DFT results

RhNi7 (space group Fm-3m) (-2.4% biaxial strain in the (001) plane) was studied in GGA-PBEsol, where its volume per atom equals 11 Å^3/atom.

Within SCAN+rVV10, MoVTe4 (space group P-3m1) (+1% biaxial strain in the (0001) plane) is found to have a largest local spin magnetic moment μ_spin of 1.337 μ_B.